Computed values

| crystal | space group | theory | remark | volume per atom [A^3/atom] |
|---|---|---|---|---|
| Zn6S5Se | C2 | HSE06 hybrid DFT | - | 20.5 |
| Pt8Si | I4/mmm | SOGGA | - | 14.5 |
| ZrHfS4 | C2/c | MACE-MPA-0+D3(BJ) (machine-learned potential) | - | 21.8 |
| CoBa2N2 | I4/mmm | DFT-LDA | - | 19.8 |
| LaSc2Al3 | P4/mmm | r2SCAN+SOC | - | 21.8 |
| Al3Ga2Sb5 | I-4m2 | HSE06 hybrid DFT | - | 29.2 |
| MgCaGe | Pnma | PET-OMat-S+D3(BJ) (machine-learned potential) | - | 22.4 |
| BiGa3Sb2Se6Te3 | P31m | rev-vdW-DF2 | - | 26.5 |
| MnK2I3Cl3 | Fmm2 | r2SCAN meta-GGA | - | 32.9 |
| TaCu5AgRh | P4/mmm | DFT (PBEsol) | doubtful: the cells may differ in a second way, such as a distortion that only some of them made, so their differences needn't come from the stated change | 13.2 |
| Nb8Pb | I4/mmm | DFT (PBEsol) | - | 18.2 |
| Cu3Zr | P63/mmc | DFT (PBEsol) | - | 14.2 |
| Hf2N | P-3m1 | HSE06 hybrid DFT | - | 15.6 |
| AlIn2P2As | P1 | HSE06 hybrid DFT | - | 24.6 |
| IrAgRu10Mo2W2 | Imm2 | HSE06 hybrid DFT | - | 14.0 |
| Al4NiY2Si2 | I4/mmm | PET-OMat-S (machine-learned potential) | - | 18.1 |
| Ni5Pt4Fe2Mn2 | Cm | DFT (PBEsol) | - | 12.5 |
| BiCd2SbO6 | R3 | HSE06 hybrid DFT | - | 13.7 |
| In3GaNAs3 | Cm | r2SCAN meta-GGA | - | 23.4 |
| Ga2Ca3Ge2 | Immm | DFT (PBEsol) | - | 23.4 |
| ZrTaW4 | P63mc | HSE06 hybrid DFT | - | 17.8 |
| Fe2Pd6Cu | Fmmm | r2SCAN meta-GGA | - | 14.1 |
| CaPtH4 | Immm | PET-OMat-S+D3(BJ) (machine-learned potential) | - | 10.3 |
| Mg2GeSi2O8 | C2/m | r2SCAN meta-GGA | - | 10.4 |
| Rh8Cr | I4/mmm | r2SCAN+rVV10 | - | 13.3 |
| NbTaSbO7F | Amm2 | r2SCAN meta-GGA | - | 12.0 |
| PtPd3Co8Ni4 | P3m1 | HSE06 hybrid DFT | doubtful | 13.0 |
| Pt2WMoNbSi6 | Cm | HSE12s | - | 14.3 |
| ZnMgSr2 | Fm-3m | SevenNet-0 (machine-learned potential) | - | 33.4 |
| Ra2PdO3 | Immm | r2SCAN meta-GGA | - | 18.9 |
| Sn2CoCe4La2 | Amm2 | DFT (PBEsol) | - | 26.1 |
| AgYCd2 | Imm2 | r2SCAN meta-GGA | - | 21.6 |